DFT results

- Σ3 (111)[1-10] symmetric tilt grain boundary in bcc W, pulled along its normal at 0 K with the lateral lattice held, 30-site bicrystal 4.5 Å across at its narrowest with boundaries 14 Å apart, 520 eV cutoff, strain counted from the clean bicrystal's length: r²SCAN (remark: not fully relaxed) distance from the center of the largest void to the nearest nucleus at 24% strain 3.4 angstrom, largest lateral slip between neighbouring atoms (at 24% strain) 0.3 Å